DFT results

1. HfB<sub>12</sub> (Fm-3m, cubic), r²SCAN geometry: r2SCAN + Boltzmann transport with a constant mean free path (remark: this method missed its lab check) ordinary weak-field Hall coefficient at 295 K (negative if electron-like) -2.28 ×10⁻¹⁰ m³/C
2. LaAg<sub>2</sub>Si<sub>2</sub> (I4/mmm, tetragonal), r²SCAN geometry: r2SCAN + SOC + Boltzmann transport with a constant relaxation time (remark: the same calculation in r2SCAN missed its lab check on Hall coefficients for a constant mean free path) ordinary weak-field Hall coefficient at 295 K (negative if electron-like) (field along a) 2.15 ×10⁻¹⁰ m³/C, ordinary weak-field Hall coefficient at 295 K (negative if electron-like) (field along c) -0.023 ×10⁻¹⁰ m³/C, ordinary weak-field Hall coefficient at 295 K (negative if electron-like) (averaged over directions) 1.43 ×10⁻¹⁰ m³/C
3. La<sub>4</sub>As<sub>3</sub> (I-43d, cubic), r²SCAN geometry: HSE06 + Boltzmann transport with a constant mean free path (remark: the same calculation in r2SCAN missed its lab check; without dispersion, so weakly bound layers or chains may lie too far apart; the mean Hall coefficient's sign depends on the scattering that is assumed) ordinary weak-field Hall coefficient at 295 K (negative if electron-like) -1.64 ×10⁻¹⁰ m³/C
4. Ba<sub>2</sub>Mg<sub>3</sub>Si<sub>4</sub> (C2/m, monoclinic), r²SCAN geometry, b < a < c setting: LAK + Boltzmann transport with a constant relaxation time (remark: the same calculation in r2SCAN missed its lab check on Hall coefficients for a constant mean free path; a component's sign depends on the scattering that is assumed) ordinary weak-field Hall coefficient at 295 K (negative if electron-like) (averaged over directions) 53.0 ×10⁻¹⁰ m³/C
5. CaCu (P2<sub>1</sub>/m, monoclinic), r²SCAN geometry, b < a < c setting: PBEsol + Boltzmann transport with a constant mean free path (remark: the same calculation in r2SCAN missed its lab check; so anisotropic that a polycrystal's value can lie far from the mean) ordinary weak-field Hall coefficient at 295 K (negative if electron-like) (averaged over directions) -3.46 ×10⁻¹⁰ m³/C
6. TlS (R-3m, rhombohedral), r²SCAN geometry: r2SCAN + Boltzmann transport with a constant relaxation time (remark: this method missed its lab check on Hall coefficients for a constant mean free path; without dispersion, so weakly bound layers or chains may lie too far apart; its Fermi surface is small, so slight doping could change this greatly; it has a gap, or nearly one, in some functional, so may be no metal; so anisotropic that a polycrystal's value can lie far from the mean) ordinary weak-field Hall coefficient at 295 K (negative if electron-like) (field along a) -423 ×10⁻¹⁰ m³/C, ordinary weak-field Hall coefficient at 295 K (negative if electron-like) (field along c) -605 ×10⁻¹⁰ m³/C, ordinary weak-field Hall coefficient at 295 K (negative if electron-like) (averaged over directions) -484 ×10⁻¹⁰ m³/C
7. B33 ZrNi (Cmcm, orthorhombic), r²SCAN meta-GGA geometry, axes labelled b, c, a from longest to shortest: LAK + Boltzmann transport with a constant mean free path (remark: the same calculation in r2SCAN missed its lab check; the lattice has imaginary phonons at 295 K in one or more functionals; a component's sign depends on the scattering that is assumed) ordinary weak-field Hall coefficient at 295 K (negative if electron-like) (field along a) -0.278 ×10⁻¹⁰ m³/C, ordinary weak-field Hall coefficient at 295 K (negative if electron-like) (field along b) 0.871 ×10⁻¹⁰ m³/C, ordinary weak-field Hall coefficient at 295 K (negative if electron-like) (field along c) -2.53 ×10⁻¹⁰ m³/C, ordinary weak-field Hall coefficient at 295 K (negative if electron-like) (averaged over directions) -0.647 ×10⁻¹⁰ m³/C
8. Li<sub>2</sub>PtH<sub>2</sub> (Immm, orthorhombic), structure optimized with r2SCAN, axes chosen so that c > b > a: r2SCAN + SOC + Boltzmann transport with a constant relaxation time (remark: the same calculation in r2SCAN missed its lab check on Hall coefficients for a constant mean free path; the mean Hall coefficient's sign depends on the scattering that is assumed; so anisotropic that a polycrystal's value can lie far from the mean; numerically unsure, as it hardly conducts in one direction) ordinary weak-field Hall coefficient at 295 K (negative if electron-like) (field along a) -0.243 ×10⁻¹⁰ m³/C, ordinary weak-field Hall coefficient at 295 K (negative if electron-like) (field along b) 6.32 ×10⁻¹⁰ m³/C, ordinary weak-field Hall coefficient at 295 K (negative if electron-like) (field along c) -0.557 ×10⁻¹⁰ m³/C, ordinary weak-field Hall coefficient at 295 K (negative if electron-like) (averaged over directions) 1.84 ×10⁻¹⁰ m³/C
9. CrB-type SrSi (Cmcm, orthorhombic), r²SCAN geometry, c < a < b setting: PBEsol + Boltzmann transport with a constant relaxation time (remark: the same calculation in r2SCAN missed its lab check on Hall coefficients for a constant mean free path; the mean Hall coefficient's sign depends on the scattering that is assumed; so anisotropic that a polycrystal's value can lie far from the mean) ordinary weak-field Hall coefficient at 295 K (negative if electron-like) (field along a) -12.1 ×10⁻¹⁰ m³/C, ordinary weak-field Hall coefficient at 295 K (negative if electron-like) (field along b) 17.9 ×10⁻¹⁰ m³/C, ordinary weak-field Hall coefficient at 295 K (negative if electron-like) (field along c) 8.28 ×10⁻¹⁰ m³/C, ordinary weak-field Hall coefficient at 295 K (negative if electron-like) (averaged over directions) 4.68 ×10⁻¹⁰ m³/C
10. B2 ScZn (Pm-3m), r2SCAN structure: LAK + Boltzmann transport with a constant relaxation time (remark: the same calculation in r2SCAN missed its lab check on Hall coefficients for a constant mean free path; the mean Hall coefficient's sign depends on the scattering that is assumed) ordinary weak-field Hall coefficient at 295 K (negative if electron-like) 1.21 ×10⁻¹⁰ m³/C
11. Rh<sub>2</sub>Al<sub>9</sub> (P2<sub>1</sub>/c, monoclinic), structure optimized with r2SCAN, axes chosen so that c > b > a: r2SCAN + SOC + Boltzmann transport with a constant relaxation time (remark: the same calculation in r2SCAN missed its lab check on Hall coefficients for a constant mean free path) ordinary weak-field Hall coefficient at 295 K (negative if electron-like) (averaged over directions) 2.59 ×10⁻¹⁰ m³/C
12. K<sub>2</sub>SnBi (Pbcm, orthorhombic), r²SCAN geometry, c < a < b setting: PBEsol + Boltzmann transport with a constant relaxation time (remark: the same calculation in r2SCAN missed its lab check on Hall coefficients for a constant mean free path; without dispersion, so weakly bound layers or chains may lie too far apart; a component's sign depends on the scattering that is assumed; so anisotropic that a polycrystal's value can lie far from the mean) ordinary weak-field Hall coefficient at 295 K (negative if electron-like) (field along a) -11.9 ×10⁻¹⁰ m³/C, ordinary weak-field Hall coefficient at 295 K (negative if electron-like) (field along b) 17.8 ×10⁻¹⁰ m³/C, ordinary weak-field Hall coefficient at 295 K (negative if electron-like) (field along c) -156 ×10⁻¹⁰ m³/C, ordinary weak-field Hall coefficient at 295 K (negative if electron-like) (averaged over directions) -50.0 ×10⁻¹⁰ m³/C